| Formula | Space group | Functional | Mean on site force constant (Na) [N/m] | Mean on site force constant (Ba) [N/m] | Mean on site force constant (Co) [N/m] | Mean on site force constant (V) [N/m] | Mean on site force constant (O) [N/m] |
|---|---|---|---|---|---|---|---|
| Na$_2$BaCoV$_2$O$_8$ | P-3 | r²SCAN+U | 46 | 84 | 165 | 826 | 230 |